First-principles data

Compound  System  Theory  Remark  Harmonic normal-mode frequency [cm-1]
alpha-cristobalite SiO2 (101) surface carrying 4.9 × 10¹⁴ single silanols/cm²  band of the O-H stretch of hydrogen-bonded OH bonded to Si (one mode per cell) at the reacting site before the step O-HfCl3* + glycol → O-HfCl2(OCH2CH2OH)* + HCl (earlier: HfCl4 binds at O-H and loses Cl as HCl), in-plane cell area of 1.6 nm²  GGA-PBEsol  such values missed their lab check in r2SCAN+rVV10  3441